First-principles data

compound  symmetry  functional  result
rubidium plutonium bromide (Rb3PuBr6)  #14  r2SCAN+rVV10  saturation magnetic polarisation Js 0.15 T
Sr6NiZn intermetallic  #38  r²SCAN  saturation magnetic polarisation Js 0.009 T
C26H24CoN10O4S4  P-1  r2SCAN+rVV10  saturation magnetic polarisation Js 0.049 T
potassium indium uranium chloride (KInUCl6)  #163  r2SCAN+U  saturation magnetic polarisation Js 0.074 T
sodium protactinium plutonium sulfide (Na3PaPu2S6)  #12  r²SCAN  saturation magnetic polarisation Js 0.49 T; spin polarization P at the Fermi energy 100 %
yttrium iron germanide (Y6FeGe2)  #189  r²SCAN  saturation magnetic polarisation Js 0.049 T; spin polarization P at the Fermi energy 49 %
La3Fe2B2N3  #139  r²SCAN  saturation magnetic polarisation Js 0.24 T; spin polarization P at the Fermi energy -3 %
Fe3Ni12Si  P4/mmm  r²SCAN  saturation magnetic polarisation Js 1.14 T; spin polarization P at the Fermi energy -55 %
Cs2AlF6  Fm-3m  r²SCAN  saturation magnetic polarisation Js 0.065 T
Ni2RhSe4  Imma  r²SCAN  saturation magnetic polarisation Js 0.015 T; spin polarization P at the Fermi energy -6 %
copper fluoride (Cu5F8)  #12  r²SCAN  saturation magnetic polarisation Js 0.21 T; spin polarization P at the Fermi energy -100 %
Sr2CaSn2 intermetallic  #127  r²SCAN  saturation magnetic polarisation Js 0.037 T; spin polarization P at the Fermi energy 52 %
bismuth scandium neptunium oxide (BiScNpO6)  #163  r²SCAN  saturation magnetic polarisation Js 0.090 T
bismuth chromium oxide (BiCrO4)  #14  r2SCAN+U+rVV10  saturation magnetic polarisation Js 0.14 T
Y8C4Bi  #12  r²SCAN  saturation magnetic polarisation Js 0.14 T; spin polarization P at the Fermi energy 79 %
ThMn12-type YFe12  I4/mmm  r²SCAN  saturation magnetic polarisation Js 2.07 T; spin polarization P at the Fermi energy -57 %
Sc12ZrIn3 intermetallic  #123  r²SCAN  saturation magnetic polarisation Js 0.15 T; spin polarization P at the Fermi energy 46 %
La4Rh intermetallic  #6  r²SCAN  saturation magnetic polarisation Js 0.043 T; spin polarization P at the Fermi energy 0.0 %
PuI2Br  Immm  r2SCAN+rVV10  saturation magnetic polarisation Js 0.35 T
gold fluoride (AuF5)  #15  r2SCAN+rVV10  saturation magnetic polarisation Js 0.072 T; spin polarization P at the Fermi energy -78 %
manganese indium iodide (MnIn5I7)  #8  r2SCAN+U+rVV10  saturation magnetic polarisation Js 0.11 T
Ba6IrPd2 intermetallic  #58  r²SCAN  saturation magnetic polarisation Js 0.013 T; spin polarization P at the Fermi energy -25 %
V2CrNiIr2Al2  P-4m2  r²SCAN  saturation magnetic polarisation Js 0.11 T; spin polarization P at the Fermi energy 23 %
Na2SrNpBr8  P2/m  r2SCAN+rVV10  saturation magnetic polarisation Js 0.087 T
VFe4Ga  C2/m  r²SCAN  saturation magnetic polarisation Js 1.27 T; spin polarization P at the Fermi energy -13 %
cesium hafnium chloride (CsHfCl14)  #1  r2SCAN+rVV10  saturation magnetic polarisation Js 0.024 T
europium yttrium telluride (EuY2Te4)  #10  r2SCAN+rVV10  saturation magnetic polarisation Js 0.33 T; spin polarization P at the Fermi energy 90 %
FeRh4PdGa2  P4/mmm  r²SCAN  saturation magnetic polarisation Js 0.63 T; spin polarization P at the Fermi energy -53 %
Ni6ZnIn  P4/mmm  r²SCAN  saturation magnetic polarisation Js 0.29 T; spin polarization P at the Fermi energy -61 %
potassium copper zinc fluoride (K3Cu2ZnF9)  #164  r²SCAN  saturation magnetic polarisation Js 0.12 T; spin polarization P at the Fermi energy -100 %
ordered BaIn0.25Ga0.75  #25  r²SCAN  saturation magnetic polarisation Js 0.087 T; spin polarization P at the Fermi energy -14 %
titanium gallium nitride (Ti3GaN)  #127  r²SCAN  saturation magnetic polarisation Js 0.066 T; spin polarization P at the Fermi energy 9 %